First-principles data

PBEsol gives Ni2Fe3 (I4/mmm) (remark: doubtful) a spin polarisation of the electronic states near the Fermi level of -28.22 %.
HISS predicts that CoGe2 (cobalt digermanide) (Cmce) has a mean density of states in a window of roughly ±0.4 eV centred on EF of 0.226 states/eV per atom.